Compound  System  Theory  Remark  Average cation Bader charge in cation layer 1 from the surface (averaged over both surfaces) [e]  Average cation Bader charge in cation layer 2 from the surface (averaged over both surfaces) [e]  Average cation Bader charge in cation layer 3 from the surface (averaged over both surfaces) [e]  Average cation Bader charge in cation layer 4 from the surface (averaged over both surfaces) [e]  Average cation Bader charge in cation layer 5 from the surface (averaged over both surfaces) [e]  Average cation Bader charge in cation layer 6 from the surface (averaged over both surfaces) [e]
slab model of the monoclinic HfO₂ (1̄01) surface (P21/c, free-standing, 12 cation layers)  bare  r2SCAN+rVV10  not checked against measurements  2.58  2.65  2.65  2.65  2.65  2.65